Calculated properties

Cs2SeI4 in I4/mmm, No. 139, +2.4% biaxial strain in the (001) plane, other dimensions held
functional: DFT-PBEsol
ε_s: 7

thallium hexafluoroantimonate (TlSbF6) in C2/m, No. 12
functional: DFT-PBEsol
ε_s: 8

MgCd3S4 in Pmm2
functional: DFT-PBEsol
ε_s: 9

InGa5N6 in P31m, No. 157
functional: DFT (r2SCAN)
ε_s: 10

BaPdBi2O6 in R3, No. 146
functional: r2SCAN+D3(BJ)-ATM
ε_s: 20

NaAuC2 in P-6m2, No. 187
functional: DFT (r2SCAN)
ε_s: 6

Cs2Na2HgP2 in R-3m, No. 166
functional: DFT-PBEsol
remark: doubtful
ε_s: 10

InAl2N3 in I-4m2, No. 119, +0.5% biaxial strain in the (001) plane
functional: DFT-PBEsol
ε_s: 10

CsCuSe in Cmcm, No. 63, +2.4% uniaxial strain along [100]
functional: DFT-PBEsol
ε_s: 8

magnesium titanate (MgTiO3) in C2/m, No. 12
functional: DFT-PBEsol
ε_s: 10
lab value: MgTiO3 (R-3): static permittivity 17

ZnMg3SeTe2S in Pm, No. 6
functional: DFT-PBEsol
ε_s: 9

Ba3Zr2PbO9 in P-3m1, -1.5% biaxial strain in the (0001) plane
functional: DFT-PBEsol
ε_s: 50

Mg2CdSe2Te in Cmc21, No. 36, -1% uniaxial strain along [100]
functional: DFT (r2SCAN)
ε_s: 8

BeMg2ZnS4 in P-42m
functional: DFT (LDA)
ε_s: 8

Ga2AlP2As in Cm, No. 8, -0.8% uniaxial strain along [100]
functional: DFT (r2SCAN)
ε_s: 11

ScPO3 in R3m, No. 160
functional: DFT-PBEsol
ε_s: 9